{"compound": "YPb3S4", "space_group": "Pm-3m, No. 221", "method": "DFT-LDA", "bulk modulus [GPa]": 71}
{"compound": "RhPtAl2", "space_group": "P4/mmm, No. 123", "method": "MACE-MPA-0 (machine-learned potential)", "C11 [GPa]": 170.0, "C12 [GPa]": 190.8, "C13 [GPa]": 178.0, "C33 [GPa]": 244.0, "C44 [GPa]": 82.66}